{"compound": "CH3CH(CH3)CH3 adsorbate on the silicon-terminated (112) face of tetragonal-phase WSi2", "method": "detailed balance with unit sticking on optB88-vdW//rev-vdW-DF2", "remark": "the same calculation in rev-vdW-DF2 missed its lab check on binding energies", "log10 of the rate constant for desorption in s⁻¹ at 200 °C": 10.5, "log10 of the rate constant for desorption in s⁻¹ at 300 °C": 11.2, "log10 of the rate constant for desorption in s⁻¹ at 400 °C": 11.7}